DFT results

Compound, Symmetry, System, Theory, Remark, Result, measured
La3In2Ga3O12, #230, at T = 300 K, r2SCAN, -, ω at 50% κ_ph accumulation (100 nm grains) 62 1/cm; ω at 90% κ_ph accumulation (100 nm grains) 164 1/cm, -
Cd4Te2SeS, I-42m, -, r²SCAN+rVV10 and r²SCAN, -, maximum longitudinal piezoelectric stress coefficient 0.18 C m⁻²; maximum longitudinal piezoelectric coefficient d_33* 4.5 pC/N; largest shear piezoelectric modulus d 8.2 pC/N; absolute value of the hydrostatic piezoelectric modulus d_h 0.0 pC/N; maximum longitudinal g coefficient 49.1 mV m/N; max. thickness-mode k² 0.5 %, -
GaAl2As3, #9, hole carriers, r²SCAN with spin–orbit coupling, -, peak τ-scaled power factor σS²/τ at 300 K 9.8 ×10¹⁰ W/(m K² s); peak τ-scaled power factor σS²/τ at 600 K 35 ×10¹⁰ W/(m K² s); peak τ-scaled power factor σS²/τ at 900 K 67 ×10¹⁰ W/(m K² s), -
TmCrO3, #62, at T = 600 K, r²SCAN+U, -, lattice thermal conductivity (k_L) 4.0 W m⁻¹ K⁻¹; lattice thermal conductivity κ_pure of isotopically pure material 4.0 W m⁻¹ K⁻¹; lattice thermal conductivity at a grain size of 100 nm 2.9 W m⁻¹ K⁻¹; phononic thermal diffusivity 1.1 mm²/s; heat capacity at constant volume (C_v) 3.60 MJ/(m³ K); heat-capacity-weighted anharmonic linewidth (% of frequency) 3.3, -
ScIn2CrO6, #146, -, r²SCAN+U and HSE06, -, maximum polar-mode LO frequency ω_LO 689 1/cm, -
HoPt, #62, -, r2SCAN, -, λ_e-ph 0.28; proportion of the total e-ph coupling strength λ carried by the three lowest-lying branches 27 %; critical temperature for superconductivity with the 4f electrons treated as nonmagnetic 0.00 K; superconducting critical temperature T_c in anisotropic theory with 4f magnetism ignored 0.00 K; phonon-enhanced Sommerfeld coefficient 3.1 mJ/(K² mol of formula units); N(E_F) for both spins 0.52 per eV per atom, -
Ba3ZnO4, R-3c, -, r2SCAN, -, effective longitudinal optical phonon frequency 46 meV, -
CoFeCrO4, Imma, -, r²SCAN+U, -, atomic volume 10.4 Å^3/atom, -
BaBiO(BO3), #62, hole carriers, r²SCAN with spin–orbit coupling, "The holes are so heavy that they may hop rather than move in bands, which the calculation assumes", thermoelectric power (TEP) at 300 K with doping of 1e+18 per cubic centimetre 778 μV K⁻¹; thermoelectric power (TEP) at 300 K with doping of 1e+19 per cubic centimetre 579 μV K⁻¹; thermoelectric power (TEP) at 300 K with doping of 1e+20 per cubic centimetre 381 μV K⁻¹; thermoelectric power (TEP) at 300 K with doping of 1e+21 per cubic centimetre 183 μV K⁻¹, -
YCu2ScO2Se2, #99, -, r2SCAN, signs depend on the cell's orientation, bare electronic contribution to r51 1.77 pm/V; bare electronic contribution to r13 1.54 pm/V; bare electronic contribution to r33 0.14 pm/V, -
Ba3MgNb2O9, #164, -, r2SCAN, -, isotropic average of the static dielectric tensor 38.5; average polar optical phonon energy ħω_po 71 meV; mean phonon energy 39 meV, "static permittivity = 32 (perovskite, ceramic, 2 mol% Mn added, at 9.9 GHz)"
Bi2FeTiO6, #1, -, r²SCAN+U, -, spontaneous polarisation 107 μC cm⁻²; ferroelectric switching barrier (upper bound) 60.9 meV atom⁻¹, -
Y2MgPdO6, #14, -, r2SCAN, -, dimensionless Fröhlich coupling strength for electrons 3.59; stabilisation energy of the electron polaron 224 meV; polaron mass for electrons 7.2 m₀; effective longitudinal optical phonon frequency 60 meV, -
K3Zn(NO3)Cl4, #62, -, r2SCAN, -, average on-site harmonic force constant for potassium 29 N/m; average on-site harmonic force constant for zinc 135 N/m; average on-site harmonic force constant for nitrogen 945 N/m; average on-site harmonic force constant for chlorine 59 N/m; average on-site harmonic force constant for oxygen 375 N/m, -
CuMgP2O7, #2, at T = 300 K, r2SCAN, -, median free path ℓ of the phonons that carry heat 33 nm; median group velocity of heat-carrying phonons 3.6 km s⁻¹; median heat-carrier lifetime 7.3 ps, -
Ho3ScO6, #148, at T = 600 K, r2SCAN, -, median free path ℓ of the phonons that carry heat 58 nm; median group velocity of heat-carrying phonons 2.9 km s⁻¹; median heat-carrier lifetime 17 ps, -
BiTeI, P3m1, electrons, HSE06 with spin–orbit coupling, -, thermoelectric power (TEP) at 900 K with doping of 1e+18 per cubic centimetre -128 μV K⁻¹; thermoelectric power (TEP) at 900 K with doping of 1e+19 per cubic centimetre -258 μV K⁻¹; thermoelectric power (TEP) at 900 K with doping of 1e+20 per cubic centimetre -137 μV K⁻¹, -
β-MoGe2, -, at T = 600 K, r2SCAN, "metallic, and in good metals electrons carry most of the heat; by r2SCAN, their part is 27 W/(m K) at 300 K; the lattice part leaves out scattering by electrons, so may be too high", lattice contribution to the thermal conductivity parallel to a 11 W m⁻¹ K⁻¹; phonon thermal conductivity along b 11 W m⁻¹ K⁻¹; c-axis phonon thermal conductivity k_ph 8.8 W m⁻¹ K⁻¹, -
Na2CdGe2S6, Cc, -, r2SCAN, -, vibrational frequency with the highest IR intensity 338 1/cm; IR intensity of the most intense mode 314 km/mol; total integrated IR intensity 2896 km/mol; maximum polar-mode LO frequency ω_LO 448 1/cm, -
BaZnMnSe3, Cmcm, -, r²SCAN+rVV10, -, phonon free energy at 50 K 22 meV atom⁻¹; phonon free energy at 100 K 16 meV atom⁻¹; phonon free energy at 200 K -10 meV atom⁻¹; phonon free energy at 298 K -47 meV atom⁻¹; phonon free energy at 600 K -206 meV atom⁻¹; phonon free energy at 1000 K -475 meV atom⁻¹, -
AgSnSeF, #129, hole carriers, HSE06 with spin–orbit coupling, -, thermoelectric power (TEP) at 600 K with doping of 1e+18 per cubic centimetre 702 μV K⁻¹; thermoelectric power (TEP) at 600 K with doping of 1e+19 per cubic centimetre 504 μV K⁻¹; thermoelectric power (TEP) at 600 K with doping of 1e+20 per cubic centimetre 305 μV K⁻¹; thermoelectric power (TEP) at 600 K with doping of 1e+21 per cubic centimetre 111 μV K⁻¹, -
Ba2GaSbO, #11, -, HSE06 with spin–orbit coupling, -, intrinsic electrical conductivity in the most conductive direction divided by the relaxation time at 300 K 0.00019 ×10¹⁸ per Ω m s; intrinsic electrical conductivity in the most conductive direction divided by the relaxation time at 600 K 0.068 ×10¹⁸ per Ω m s; intrinsic electrical conductivity in the most conductive direction divided by the relaxation time at 900 K 0.61 ×10¹⁸ per Ω m s; undoped σ/τ along the second-best conducting axis at 300 K 0.00010 ×10¹⁸ per Ω m s; undoped σ/τ along the second-best conducting axis at 600 K 0.037 ×10¹⁸ per Ω m s; undoped σ/τ along the second-best conducting axis at 900 K 0.32 ×10¹⁸ per Ω m s, -
BaCrSn2F8, #2, -, r²SCAN+U+rVV10, -, isochoric specific heat capacity (298 K) 0.463 J g⁻¹ K⁻¹, -
TiO(SO4), #62, hole carriers, HSE06 with spin–orbit coupling, -, thermoelectric power (TEP) at 300 K with doping of 1e+18 per cubic centimetre 687 μV K⁻¹; thermoelectric power (TEP) at 300 K with doping of 1e+19 per cubic centimetre 489 μV K⁻¹; thermoelectric power (TEP) at 300 K with doping of 1e+20 per cubic centimetre 290 μV K⁻¹; thermoelectric power (TEP) at 300 K with doping of 1e+21 per cubic centimetre 94 μV K⁻¹, -
VP2O7, #4, -, r²SCAN+U and HSE06, signs depend on the cell's orientation, piezoelectric modulus e14 0.01 C m⁻²; piezoelectric modulus e16 0.07 C m⁻²; piezoelectric modulus e21 -0.43 C m⁻²; piezoelectric modulus e22 -0.01 C m⁻²; piezoelectric modulus e23 -0.40 C m⁻²; piezoelectric modulus e25 -0.07 C m⁻², -
SrGeSe2, #26, -, r²SCAN with spin–orbit coupling, "The undoped crystal's own electrons and holes change the coefficient by 10 μV/K or more up to 10¹⁸ per cm³ at 900 K, and the second set's often at heavier doping and lower temperature too. Those values hang on the gap, and on giving electrons and holes the same relaxation time. r2SCAN usually makes a gap too narrow. HSE06 gives these bands a gap of 1.07 eV", intrinsic electrical conductivity divided by the relaxation time at 600 K 0.00091 ×10¹⁸ per Ω m s; intrinsic electrical conductivity divided by the relaxation time at 900 K 0.032 ×10¹⁸ per Ω m s, -
Cs3Y2Br9, #167, -, r²SCAN+rVV10, -, distance to the convex hull 0.0 meV atom⁻¹; cohesive energy of the solid 3.91 eV per atom; mass per unit volume 4.26 g/cm^3, -
KAg2SbS4, #121, -, r²SCAN with spin–orbit coupling, "The undoped crystal's own electrons and holes change the coefficient by 10 μV/K or more up to 10¹⁹ per cm³ at 900 K, and the second set's often at heavier doping and lower temperature too. Those values hang on the gap, and on giving electrons and holes the same relaxation time. r2SCAN usually makes a gap too narrow. HSE06 gives these bands a gap of 1.28 eV", intrinsic electrical conductivity divided by the relaxation time at 300 K 6.4e-06 ×10¹⁸ per Ω m s; intrinsic electrical conductivity divided by the relaxation time at 600 K 0.0069 ×10¹⁸ per Ω m s; intrinsic electrical conductivity divided by the relaxation time at 900 K 0.091 ×10¹⁸ per Ω m s, -
BaLaAuSe2S, #63, conduction electrons, r²SCAN with spin–orbit coupling, -, thermoelectric power (TEP) at 900 K with doping of 1e+18 per cubic centimetre -670 μV K⁻¹; thermoelectric power (TEP) at 900 K with doping of 1e+19 per cubic centimetre -473 μV K⁻¹; thermoelectric power (TEP) at 900 K with doping of 1e+20 per cubic centimetre -278 μV K⁻¹; thermoelectric power (TEP) at 900 K with doping of 1e+21 per cubic centimetre -109 μV K⁻¹, -
BaTa2O6, #162, hole carriers, HSE06 with spin–orbit coupling, -, maximum S²σ/τ at 300 K for abs(S) ≥ 100 μV/K 4.2 ×10¹⁰ W/(m K² s), -
CsC3ON3, #14, -, r2SCAN, without LO-TO splitting, maximum zone-center phonon frequency (no LO-TO splitting) 2269 1/cm, -
YMg2Pd5, I4/mmm, -, r2SCAN, -, temperature coefficient of resistivity at 300 K 0.36 % per K; 77 K resistivity 1.6 μΩ·cm; lowest 8 nm nanowire resistivity among the three axes at 300 K 19 μΩ·cm; current-weighted carrier mean free path ℓ (300 K) 21 nm; τ_Drude (300 K) 28 fs; κ_el at 300 K from the Wiedemann–Franz relation 83 W m⁻¹ K⁻¹, -